Simulation summary

CdAs2 [I4122] | r2SCAN+D4 | quadrupole resonance frequency of ⁷⁵As 62.5 MHz
YAsS [C2/m] | r2SCAN+D4 | quadrupole resonance frequency of ⁷⁵As 114.8 MHz
AsTeI [C2/m] | r2SCAN+D4 | quadrupole resonance frequency of ⁷⁵As 44.0 MHz